DFT results

Crystal, Case, Theory, Remark, Internal electric field along the film normal (positive along the polarization) [MV/cm]
wurtzite Zn₀.₆₇Mg₀.₃₃O(0001) film sandwiched between two Al(111) electrodes under short-circuit boundary conditions, "8 cation planes thick, ordered alloy with zigzag chains of the rarer cation, fcc Al strained to fit the film, single domain", r²SCAN+rVV10, "not checked against measurements; an electrode reconstructed; an interface reacted; carriers spilled into the film in r2SCAN+rVV10, so barriers and fields reflect a pinned band edge, not the interface", -0.1
short-circuited W(110)/Hf₀.₅Zr₀.₅O₂(001)/W(110) capacitor with a polar Pca2_1 film, "8 cation planes thick, ordered alloy, bcc W strained to fit the film, abrupt single-domain model, polarization counted from cubic fluorite, with Nb in place of all the outermost cations and 1/2 O added for each outermost cation at its top interface, polarized away from the top interface", RPBE on r²SCAN+rVV10 geometries, not checked against measurements, 0.9
a shorted capacitor of polar (Pca21) Hf0.5Zr0.5O2 (111) between Ru(0001) electrodes, "6 cation planes thick, ordered alloy, hcp Ru strained to fit the film, abrupt single-domain model, polarization counted from cubic fluorite, with 1 O removed for each outermost cation at its top interface, polarized toward the top interface", PBEsol on r²SCAN+rVV10 geometries, not checked against measurements, -1.6
a shorted capacitor of tetragonal (P4mm) BaTiO3 (001) between Pt(001) electrodes, "21 cation planes thick, ending in BaO, fcc Pt strained to fit the film, abrupt single-domain model", LDA on r²SCAN+rVV10 geometries, not checked against measurements, 0.9
short-circuited Re(0001)/ZrO₂(001)/Re(0001) capacitor with a polar Pca2_1 film, "8 cation layers thick, hcp Re strained to match the film, abrupt interfaces, single domain, polarization relative to cubic fluorite", RPBE on r²SCAN+rVV10 geometries, not checked against measurements; the electrode is strained by up to 6.0%, 3.1
short-circuited Mo(110)/Hf₀.₅Zr₀.₅O₂(001)/Mo(110) capacitor with a polar Pca2_1 film, "8 cation planes thick, ordered alloy, bcc Mo strained to fit the film, abrupt single-domain model, polarization counted from cubic fluorite, with 1 O removed for each outermost cation at its top interface, polarized away from the top interface", PBEsol on r²SCAN+rVV10 geometries, not checked against measurements, 0.8
wurtzite AlN(0001) film sandwiched between two Ni(110) electrodes under short-circuit boundary conditions, "single-domain film of 8 cation layers, abrupt interfaces, fcc-Ni coherently strained to the film", LDA on r²SCAN+rVV10 geometries, not checked against measurements, -3.1
short-circuited TiN(111)/Pca2_1-Hf₀.₅Zr₀.₅O₂(001)/TiN(111) heterostructure with each electrode terminated by its Ti plane, "abrupt-interface monodomain model, ordered alloy 8 cation planes thick, TiN (rock salt) epitaxially strained to the film, P vs. cubic fluorite, added N coverage of 1/2 per outermost cation at the upper interface, P toward the upper interface", LDA on r²SCAN+rVV10 geometries, "not checked against measurements; a band edge is near the Fermi level in r2SCAN+rVV10, so carriers may spill into the film", -2.1
wurtzite Al₀.₆₇Sc₀.₃₃N(0001) film sandwiched between two Pt(111) electrodes under short-circuit boundary conditions, "8 cation planes thick, ordered alloy with zigzag chains of the rarer cation, at -2% biaxial strain, fcc Pt strained to fit the film, abrupt single-domain model", r²SCAN+rVV10, not checked against measurements, 2.3
short-circuited Ir(111)/HfO₂(001)/Ir(111) capacitor with a polar Pca2_1 film, "8 cation layers thick, fcc Ir strained to match the film, abrupt interfaces, single domain, polarization referenced to cubic fluorite", self-consistent HSE06 on r²SCAN+rVV10 geometries, not checked against measurements; the electrode is strained by up to 6.4%; a hybrid is unreliable in the metal, -0.1
a shorted capacitor of polar (Pca21) Hf0.5Zr0.5O2 (111) between Ni(111) electrodes, "6 cation planes thick, ordered alloy, fcc Ni strained to fit the film, abrupt single-domain model, polarization counted from cubic fluorite", RPBE on r²SCAN+rVV10 geometries, not checked against measurements, 0.4
short-circuited Pt(001)/PbTiO₃(001)/Pt(001) capacitor with a tetragonal P4mm film, "17-cation-layer film, PbO termination, biaxial epitaxial strain of -1%, fcc-Pt strained to the film lattice, abrupt monodomain model", PBEsol on r²SCAN+rVV10 geometries, not checked against measurements, -1.1